First-principles data

r²SCAN+D3(BJ) predicts that zirconium triselenide (Cmcm, orthorhombic) (under 3 GPa) has a calculated minimum direct band gap of 0.519 eV.
PET-OMat-S (machine-learned potential) predicts that Ga4In3P3As4 (R3m, rhombohedral) has a mean atomic volume of 25 A^3/atom.